Simulation summary

According to MS1, the orthorhombic Pd<sub>2</sub>RhFe<sub>3</sub> (100) surface (Cmmm) (d<sub>slab</sub> = 7.5 Å) has a net magnetic moment of 1.89 μB per atom.

At the DFT (PBEsol) level, the hexagonal Hg<sub>2</sub>U (10-11) surface (P6/mmm) (d<sub>slab</sub> = 9.8 Å) shows a net magnetic moment of 0.56 μB per atom.

According to hybrid DFT (HSE06), the orthorhombic Al<sub>4</sub>FeLa (001) surface (Pmma) (d<sub>slab</sub> = 6.9 Å) has a net magnetic moment of 0.40 μB per atom.

At the DFT (PBEsol) level, triclinic Co<sub>2</sub>Gd<sub>2</sub>BC<sub>3</sub> (P1) shows a net magnetic moment of 1.71 μB per atom.

At the DFT (r2SCAN) level, tetragonal Cu<sub>3</sub>SmBa<sub>2</sub>O<sub>6</sub> (P4/mmm) shows a net magnetic moment of 0.38 μB per atom.

At the DFT (PBEsol) level, the tetragonal PdCo<sub>3</sub> (100) surface (I4/mmm) (d<sub>slab</sub> = 3.6 Å) shows a net magnetic moment of 1.50 μB per atom.

According to DFT (PBEsol), the (100) surface of NdScGe (I4/mmm) (6.4 Å film) has a net magnetic moment of 1.47 μB per atom.

At the HSE03 level, a (10-10)-oriented film of PtCo (~9 Å thick, outermost Pt replaced by Ni) shows a net magnetic moment of 1.26 μB per atom.

At the DFT-LDA level, YFeCrSi2 (I-4m2) shows a net magnetic moment of 0.40 μB per atom.

At the DFT (PBEsol) level, the (11-20) surface of CaRuO3 (R-3c) (5.5 Å film) shows a net magnetic moment of 0.00 μB per atom.

According to r²SCAN+rVV10, the (001) surface of LiCrGe2O6 (C2/c) (10.2 Å film) has a net magnetic moment of 0.30 μB per atom.

According to DFT (r2SCAN), orthorhombic Co<sub>5</sub>RhRu<sub>3</sub> (Fmm2) has a net magnetic moment of 1.23 μB per atom.